First-principles data

BaTeSe₂ in P4mm, biaxial ε_∥ = -1%, (001) plane
functional: GGA-PBEsol
remark: doubtful: the k-points may have missed a band edge, or a crossing of bands
density of states within about 0.2 eV of the Fermi level: 0.016 states/eV per atom

LiNi in R-3m
functional: SCAN
remark: doubtful: the average over energy may be far from the value at the Fermi level itself, and can even change the other way
density of states within about 0.2 eV of the Fermi level: 0.839 states/eV per atom

WRu₃N₄ in P3m1
functional: AM05
density of states within about 0.2 eV of the Fermi level: 0.584 states/eV per atom

SrPdNiZn in R3m
functional: DFT-LDA
density of states within about 0.2 eV of the Fermi level: 0.641 states/eV per atom
mean Fermi velocity: 4.300 10⁵ m/s

TiPdGe in P-62m, +1.2% biaxial strain in the (0001) plane
functional: r2SCAN-L
density of states within about 0.2 eV of the Fermi level: 0.422 states/eV per atom
energy relative to the unstrained cell: 3.304 meV/atom
mean in-plane stress, positive in tension: 2.022 GPa

ordered MoS₀.₅Se₀.₅Te in Pm, in the unit cell of Ti₂SSeTe₂
functional: LDA+SOC
density of states within about 0.2 eV of the Fermi level: 0.481 states/eV per atom

Ti₂GeSSe₅ in P3m1
functional: r2SCAN-L
density of states within about 0.2 eV of the Fermi level: 0.177 states/eV per atom

Sc₃RhNi₂ in P4/mmm
functional: HSE12s
density of states within about 0.2 eV of the Fermi level: 0.450 states/eV per atom

CuZn₃Te₄ in P-43m
functional: PBEsol+D3(BJ)
density of states within about 0.2 eV of the Fermi level: 0.499 states/eV per atom

ScInBiO2 in I4mm, -2.4% biaxial strain in the (001) plane
functional: DFT-LDA
density of states within about 0.2 eV of the Fermi level: 0.220 states/eV per atom

CuAg₂In in I4/mmm
functional: HSE
density of states within about 0.2 eV of the Fermi level: 0.268 states/eV per atom
mean Fermi velocity: 13.56 10⁵ m/s

Zr₃In in P6₃/mmc, in the unit cell of Ti₃In
functional: rSCAN
density of states within about 0.2 eV of the Fermi level: 0.738 states/eV per atom